DD-r²SCAN run on C [Fd-3m], F on C's site, net spin 0 μB at charge +1 and 1 μB at charge 0 (remark: other motions may carry the capture; such barriers missed their lab check, and real ones can be far lower) finished: Marcus barrier for hole capture in charge state 0 = 0.78 eV
PBEsol ΔSCF on r²SCAN+rVV10 geometries run on low-cristobalite SiO2 (101) facet terminated by single silanols at 4.9/nm², O atom (in C6H20HfN3O3Sn; bonded to Hf and Sn; accepting an H bond from O) of the adsorbed product of the step Sn-O-H* + Hf(NMe2)4 → Sn-O-Hf(NMe2)3* + HNMe2 (earlier: SnCl4 binds at O-H and loses Cl as HCl, then H2O replaces the grafted group's Cl with OH, releasing HCl (three times)), coverage 0.61 × 10¹⁴ cm⁻² (remark: its lab check passed, but had no case like this; the product may have lower forms) finished: O 1s binding energy (referenced to the vacuum level of the adsorbate-free surface, calibrated to one measured line) = 535.99 eV, O 1s core-level shift with respect to the substrate line = -1.95 eV
HSE06 on r²SCAN geometries run on amorphous InGaZnO4 of low density (5.24 g/cm³), In atom (bonded to 5 O; to 6 O without the defect; 2.35 Å from the defect) at an O vacancy (charge +2; the missing O was bonded to 2 In and 1 Ga; nearest metals In at 2.4 Å, Ga at 2.5 Å, In at 2.6 Å, Ga at 3.2 Å and In at 3.4 Å) (remark: such values missed their lab check, which had only other elements; a learned potential made the glass) finished: ¹¹⁵In quadrupolar coupling constant C_Q = 97 MHz
r2SCAN run on amorphous ternary oxide containing indium and gallium in a mole ratio of 1 to 2, In atom (bonded to 5 O; 3.93 Å from the defect) at an O vacancy (charge +2; the missing O was bonded to 1 In and 2 Ga; nearest metals Ga at 2.1 Å, In at 2.1 Å, Ga at 2.2 Å, Ga at 2.6 Å and Ga at 3.4 Å) (remark: such values missed their lab check, which had only other elements; a learned potential made the glass; includes a lasting rearrangement of the glass) finished: ¹¹⁵In quadrupolar coupling constant C_Q = -215 MHz, η (EFG) = 0.66
r²SCAN+rVV10 run on amorphous TiO2 with 4.1 OH per nm², reaction MoCl5 → MoCl4* + Cl* at a full inhibitor layer of acetic acid (bound by AcOH + OH* → C2H3O2* + H2O; 4.1 per nm²), 1.46 nm² cell (remark: not checked against measurements; one patch of a glass that a learned potential made) finished: ETS relative to the separated reactants = -0.49 eV, activation barrier from the adsorbed state = 0.60 eV, increase in TS energy caused by the inhibitor, relative to the uninhibited surface, each at its best site = 0.92 eV, reaction energy with the products still adsorbed, referenced to the separated reactants = -0.69 eV
DD-RSH-CAM run on monoclinic As2Te3, Mo_As, at the 4i position with 6 Te nearest neighbours at 2.87 Å on average (remark: this charge state isn't settled) finished: distance between Mo and its nearest neighbor Te in the 0 charge state = 2.76 Å, Mo displacement from the ideal lattice site, charge state 0 = 0.17 Å
RPBE//rev-vdW-DF2 run on elementary step O2* → 2 O* on TiN(100) with mixed N/Ti termination (remark: no saddle was found on the path) finished: maximum energy along the proposed reaction path, relative to the adsorbed reactant = 0.01 eV, E_max of the proposed path vs. gas-phase reactant = -2.39 eV
RPBE run on interstitial O solute at the 48.9° asymmetric Σ51 GB, (1 -4 0)/(-10 -2 7), in bcc Mo, MLIP stability rank 3/121 (rank 1 most stable), solute coverage 0.81 atoms/nm² (remark: not checked against measurements; the solute changed the boundary's structure) finished: impurity segregation energy from the most stable site in the molybdenum bulk (negative if the impurity is bound) = -2.63 eV